DFT results

| compound | symmetry | system | functional | remark | formation energy per atom [eV per atom] |
|---|---|---|---|---|---|
| FeCo4Pt | Amm2 | - | PBEsol | - | -0.03 |
| ordered Ta0.5Nb0.5Al3 | P4/mmm | superlattice with 1/1 periodicity | HSE06 | - | -0.46 |
| Ta5VPdAu | Pmm2 | 3 + 3 superlattice | PET-OMat-S (machine-learned potential) | - | -0.07 |
| Ru2Si | Pnma | - | r²SCAN | - | -0.40 |
| Co2CuAl2 | I4mm | - | r2SCAN+rVV10 | doubtful: it includes the strain energy of another functional's geometry | -0.29 |
| BaSrOTe | Pma2 | superlattice with 2/2 periodicity | SCAN | doubtful: it includes the strain energy of another functional's geometry | -2.48 |
| C15 ZrV2 | Fd-3m | - | PBEsol | - | 0.04 |
| AgInSeS | R3m | 1 + 1 superlattice | AM05 | - | -0.30 |
| ordered Ti0.75Hf0.25 | P63/mmc | - | SCAN | doubtful: it includes the strain energy of another functional's geometry | 0.01 |
| ScNbCN | P-6m2 | 2 + 2 superlattice | optPBE-vdW | doubtful: it includes the strain energy of another functional's geometry | -1.20 |
| HfZrI4Cl2 | C2 | superlattice with 1/1 periodicity | r2SCAN+D3(BJ) | - | -1.56 |
| SrPd2Ga | Pmmn | - | PBEsol | - | -0.69 |